Crystal  Space group  Case  Method  Remark  Result  lab value
Hf2TiRh3  P4/mmm  -  MS0  doubtful: it includes the strain energy of another functional's geometry  ΔE_f -0.88 eV atom⁻¹  -
ScPS4  P-1  -  rVV10  -  effective mass of electrons 0.92 m_e  -
Ba4In2O  I4_1/amd  -  r²SCAN  -  ΔE_f -1.16 eV atom⁻¹  -
TiFe4Zn  F-43m  Ga atom occupying a Zn lattice site (Ga_Zn), 1 out of 4  r²SCAN  doubtful  substitutional energy -0.53 eV  -
ScTiNi  Pnma  (001) face, 3.7-Å-thick slab  r2SCAN+rVV10  -  electronic density of states near the Fermi level (within about 0.2 eV) 1.453 states/eV per atom  -
YbNiAl  P-62m  (10-10) face, 11.4-Å-thick slab  HSE  -  work function 2.65 eV  -
YFeCrSi2  I-4m2  -  GGA-PBEsol  -  a-axis lattice constant 3.864 Å; c lattice constant 10.17 Å; calculated density 5.530 g/cm^3; mean NN distance 2.468 Å; minimum atomic pair distance r_min 2.335 Å  -
TaO2F  Imma  -  SevenNet-0 (machine-learned potential)  -  mean atomic volume 15.6 Å³ per atom  -
In3Al2P5  C2/m  Si substituting for Al, 1 in 6  LDA  doubtful: it includes the strain energy of another functional's geometry  substitutional energy 0.93 eV  -
Zr3AlN  Cmcm  W atom occupying a Zr lattice site (W_Zr) (15-fold site), 1 out of 18  GGA-PBEsol  -  substitutional energy 1.63 eV  -
Ru2CuO6  P4_2/mnm  (100) face, 4.5-Å-thick slab  MACE-MPA-0 (machine-learned potential)  -  surface energy γ 0.79 J/m2  -
Cd2Hg2STe3  R3m  -  HSEsol  -  theoretical band-gap energy 0.00 eV  -
MgTe  R-3m  isolated sheet, 2-layer stack  TASK  -  electron affinity 1.98 eV  -
InGaNAs  Pmc21  (110) surface, 6.6 Å film  N12  -  IP 4.87 eV  -
Cu2O  P4_32_12  (100) face, 3.7-Å-thick slab  r2SCAN+D3(BJ)-ATM  doubtful: a label or description may not fit the structure that was computed  IP 5.21 eV  Cu2O (Pn-3m): ionisation energy 5.15 eV (photoemission threshold)
Rb3PdF5  P4/mbm  Br atom occupying a F lattice site (Br_F) (next to 4 Rb), 1 out of 20  r2SCAN+D3(BJ)-ATM  -  substitutional energy 2.13 eV  -
TiIn  Pmma  (001) face, 10.2-Å-thick slab  HSE  doubtful: it includes the strain energy of another functional's geometry  surface energy γ 1.25 J/m2  -
Nb2VMo  Fm-3m  (110) surface, 8.9 Å film  HSE  -  theoretical band-gap energy 0.00 eV  -
Sc2Pd8Te  P4/mmm  neutral Pd-on-Sc antisite, 33-atom cell  SG4  -  electronic density of states near the Fermi level (within about 0.4 eV) 0.500 states/eV per atom  -
Hf5TiCN5  Pm  neutral N vacancy (V_N) (site 1 of 5), supercell size: 24 atoms, reference: pure elements  PET-OMat-S (machine-learned potential)  -  formation enthalpy 3.43 eV  -
CdPtRh2O6  Cmmm  N substituting for O (2-fold site), 1 in 24  SevenNet-l3i5 (machine-learned potential)  -  substitutional energy 3.09 eV  -
AlN  R3m  C atom occupying a N lattice site (C_N) (site 2 of 5), 1 out of 35  HSE  -  theoretical widest gap in the density of states around E_F 2.955 eV; theoretical energy gap between occupied and unoccupied states 1.593 eV; net spin magnetisation per cell 1 μ_B; largest local magnetic moment (spin contribution) 0.435 μ_B  undoped AlN (hexagonal, P63mc): band gap 6.3 eV
RbCdInI5Br  P1  -  GGA-PBEsol  -  B_0 11 GPa  -
CaYAgS3  P2_1/m  (100) face, 14.6-Å-thick slab  r²SCAN  -  electron affinity 4.34 eV  -